First-principles data

Within DFT-r2SCAN, an As_In center in indium phosphide (InP) (neutral) is found to have a distance from As to P (the 4 nearest P) of 2.55 Å and a stretching force constant between As and P (the 4 nearest P) of 2.7 eV/Å².

As on B's site in zinc-blende BP (F-43m) (charge +2) was studied in DFT-r2SCAN, where its distance from As to P (the 4 nearest P) equals 2.23 Å and its stretching force constant between As and P (the 4 nearest P) equals 12.1 eV/Å².